Task: estimate the r²SCAN result for Au diffusion by exchange with a vacancy in hexagonal Ta2AlC (space group P63/mmc) (on Al's site, paired with a vacancy of Al).
Answer: m_Au at the TS 0 μ_B, relaxation volume at the saddle point 4.5 Å³, closest Au-Ta contact in the saddle-point configuration 2.84 Å and closest Au-Al contact in the saddle-point configuration 2.92 Å